calcium tungstate (CaWO4) in I4_1/amd, #141, (100)-oriented surface, 11.0-Å-thick slab by DFT-HSE06 → electron affinity χ 2.7 eV
Cd4HgSTe4 in R3m, #160, (11-20)-oriented surface, 4.5-Å-thick slab by DFT-r2SCAN → electron affinity χ 3.4 eV
MgZn4S3Te2 in R3m, #160, (11-20)-oriented surface, 8.0-Å-thick slab by OFR2 → electron affinity χ 3.4 eV
Cs2MgI4 in I4/mmm, #139, (100)-oriented surface, 14.5-Å-thick slab by DFT-PBEsol → electron affinity χ 2.8 eV
Cu2SnS3 in Imm2, (010) surface, 11.4 Å film by HSEsol (remark: doubtful: this k-mesh is coarse for a metal) → electron affinity χ 4.6 eV
CuAlSe2 in P42/m, (101) surface, 8.3 Å film by r2SCAN+D3(BJ) → electron affinity χ 3.7 eV
In2Ga2SSe3 in Pm, #6, nanosheet, number of layers: 1 by HSE06+D3 (remark: doubtful) → electron affinity χ 4.0 eV
Ga2TeS, sheet by DFT-HSE06 → electron affinity χ 3.9 eV
YAgS2 in C2, #5, (100)-oriented surface, 6.6-Å-thick slab by TASK → electron affinity χ 2.6 eV
Mg2Cd3S4Se in R3m, #160, (11-20)-oriented surface, 8.2-Å-thick slab by DFT-r2SCAN → electron affinity χ 3.8 eV
Bi2S2Se in R-3m, #166, nanosheet, number of layers: 1 by r2SCAN+D4 → electron affinity χ 5.2 eV
BeZn3Se4 in I-42m, (100) surface, 5.5 Å film by DFT-PBEsol → electron affinity χ 4.9 eV
FrAuSe in Cmcm, #63, (100)-oriented surface, 14.6-Å-thick slab by DFT-PBEsol → electron affinity χ 2.6 eV
MgZn2S2Te in Imm2, #44, (100)-oriented surface, 8.0-Å-thick slab by DFT-HSE06 → electron affinity χ 3.1 eV
Hf3Zr2S5Se5 in Cm, sheet, 2 layers by rev-vdW-DF2 → electron affinity χ 5.4 eV
HfVO4 in P2_1/c, #14, (001)-oriented surface, 14.6-Å-thick slab by HISS → electron affinity χ 4.2 eV